Computed values

Q: What does rev-vdW-DF2 give for Ir(acac)(CO)(ads) → Ir(acac)(ads) + CO(ads) on Ir(100) (acac: acetylacetonate)?
A: The Ir-C bond length in the transition state (breaking bond) is 2.50 angstrom, the imaginary frequency of the transition state (magnitude, rigid slab) is 79 cm⁻¹, the net Bader charge on the adsorbate in the activated complex is -0.48 e and the ZPE correction to the forward barrier is -0.02 eV.

Task: estimate the rev-vdW-DF2 result for decomposition of Ir(CH2CCH2)* to Ir* + CH2CCH2* on Si-terminated IrSi(011), axes b < a < c, pre-dosed with 16.5 Si per nm² (1.57 nm² cell) (remark: the surface itself rearranges; the barrier may be too low, as DFT didn't follow the whole path).
Answer: Ir-C bond length in the transition state (breaking bond) 3.09 angstrom, imaginary frequency of the transition state (magnitude, rigid slab) 121 cm⁻¹, net Bader charge on the adsorbate in the activated complex -2.29 e and ZPE correction to the forward barrier -0.08 eV